{"formula": "orthorhombic InAgS2", "case": "(010) face, 4.1 Å thin film", "xc": "HSE06@PBE", "electron affinity [eV]": 3.71}
{"formula": "wurtzite-derived ZnSiN2", "case": "(100) face, 13.1 Å thin film", "xc": "r²SCAN", "electron affinity [eV]": 3.17}
{"formula": "KYF4", "case": "(11-20) film, about 8 Å thick (on the ordered crystal's own axes), with Na for the outermost K", "xc": "PBE", "electron affinity [eV]": 1.51}
{"formula": "ferroelectric orthorhombic HfO2", "case": "(010) face, 10.1 Å thin film", "xc": "LDA", "electron affinity [eV]": 4.01, "lab value": "HfO2 (phase not stated): electron affinity = 2.5 eV"}
{"formula": "AgCoO2", "sg": "R-3m", "case": "(11-20) surface, 5.7 Å film", "xc": "PBEsol", "electron affinity [eV]": 4.44}
{"formula": "ordered AlTe0.5Se0.5", "case": "freestanding sheet", "xc": "PBE+D3", "remark": "doubtful", "electron affinity [eV]": 3.67}
{"formula": "Al2B2N3P", "sg": "Cm, No. 8", "case": "(010) face, 5.4 Å thin film", "xc": "PBEsol", "electron affinity [eV]": 3.09}
{"formula": "NbZrBSi", "sg": "R3m, No. 160", "case": "(11-20) face, 3.4 Å thin film", "xc": "PBE", "electron affinity [eV]": 4.07}